Within PET-OMAD-S+D3(BJ) (machine-learned potential), ZnHgSSe (R3m) (under biaxial strain of +1% in the (0001) plane, other dimensions fixed) is found to have a ΔE vs. the undeformed cell of 2.079 meV atom⁻¹ and an average in-plane stress (tensile positive) of 1.408 GPa.